Simulation summary

1. Ag₃YMg₂ (#123): HSE12s bulk modulus 59 GPa
2. NbCs₂OCl₅ (#107): r²SCAN+D3(BJ) (remark: without LO-TO splitting) ω_max(Γ) 928 1/cm
3. TiZr₂HfO₈ (#111), (100) in-plane biaxial strain of +1%: r2SCAN mean atomic volume 11.0 Å³/atom
4. Ta₂AlLuO₈ (#10): r2SCAN (remark: doubtful) electron effective mass 0.95 m0